First-principles data

Calculations on SnCuO2 (space group P63/mmc, no. 194) with DFT (PBEsol) yield a formation energy of -0.62 eV per atom. Calculations on ScSeO (space group Cmce, no. 64) with DFT-LDA yield a formation energy of -2.58 eV per atom.